{"formula": "MgCdRh8Zn4Ge2", "sg": "I4/mmm", "xc": "SevenNet-l3i5 (machine-learned potential)", "bulk modulus [GPa]": 176}
{"formula": "Hf₃NbN₄", "sg": "C2/c", "xc": "PET-OMat-S (machine-learned potential)", "bulk modulus [GPa]": 258}
{"formula": "Zr2Nb4Mo2Si3Ge", "sg": "C2", "xc": "PET-OMAD-S (machine-learned potential)", "bulk modulus [GPa]": 159}
{"formula": "RbAlAsH", "sg": "P6₃mc", "xc": "r²SCAN", "bulk modulus [GPa]": 38}
{"formula": "V2Co4PtGeSi4", "sg": "I4mm", "xc": "MACE-MPA-0 (machine-learned potential)", "bulk modulus [GPa]": 216}
{"formula": "Ti₂FeRuCo₂Al₂", "sg": "P-4m2", "xc": "SevenNet-l3i5 (machine-learned potential)", "bulk modulus [GPa]": 210}
{"formula": "Rh4Ir2In2BC", "sg": "I4/mmm", "xc": "PET-OMat-S (machine-learned potential)", "bulk modulus [GPa]": 211}
{"formula": "ordered BaCaZn₀.₅Cd₀.₅", "sg": "Amm2", "xc": "PET-OMat-S (machine-learned potential)", "bulk modulus [GPa]": 15}
{"formula": "CaPdBN", "sg": "P4/nmm", "xc": "SevenNet-l3i5 (machine-learned potential)", "bulk modulus [GPa]": 103}
{"formula": "Ti4MgSiC2", "sg": "P-6m2", "xc": "r²SCAN", "bulk modulus [GPa]": 128}
{"formula": "NaCl-type YSb", "measured": "bulk modulus = 58 GPa", "xc": "r²SCAN", "bulk modulus [GPa]": 64}
{"formula": "MnAl₆Ga₂", "sg": "P-62m", "xc": "LDA", "bulk modulus [GPa]": 95}
{"formula": "Cu₇Fe", "sg": "Fm-3m", "xc": "MACE-MPA-0 (machine-learned potential)", "remark": "not the ground state", "bulk modulus [GPa]": 133}
{"formula": "PtRu2NiGe4", "sg": "Pm", "xc": "PET-OMat-S (machine-learned potential)", "bulk modulus [GPa]": 150}
{"formula": "In₂Ga₅P₅Sb₂", "sg": "R3m", "xc": "SevenNet-0 (machine-learned potential)", "bulk modulus [GPa]": 53}
{"formula": "In₃Ga₃AsN₅", "sg": "Pm", "xc": "PET-MAD-S 1.6 (machine-learned potential)", "bulk modulus [GPa]": 120}
{"formula": "Cr₈Al", "sg": "I4/mmm", "xc": "PET-OMat-S (machine-learned potential)", "bulk modulus [GPa]": 177}
{"formula": "ordered CsLaTe₀.₅Se₁.₅", "sg": "P3m1", "xc": "SevenNet-l3i5 (machine-learned potential)", "bulk modulus [GPa]": 26}
{"formula": "HfAu4Cd", "sg": "C2/m", "case": "on the lattice of HfAu4Zn", "xc": "r²SCAN", "bulk modulus [GPa]": 184}
{"formula": "Ba₂Lu₂O₅", "sg": "P4/mmm", "xc": "HISS+SOC", "bulk modulus [GPa]": 110}
{"formula": "ScAs", "sg": "P6₃/mmc", "case": "keeping the ScSb lattice", "xc": "r²SCAN", "bulk modulus [GPa]": 34}
{"formula": "WFeIr₂", "sg": "P4/mmm", "case": "keeping the NbFeIr₂ lattice", "xc": "MACE-MPA-0 (machine-learned potential)", "bulk modulus [GPa]": 246}
{"formula": "Ta₂HfSiC₄", "sg": "P3m1", "xc": "PET-OMat-S (machine-learned potential)", "bulk modulus [GPa]": 182}
{"formula": "RbYbBr₃", "sg": "Pm-3m", "xc": "MACE-MPA-0 (machine-learned potential)", "bulk modulus [GPa]": 22}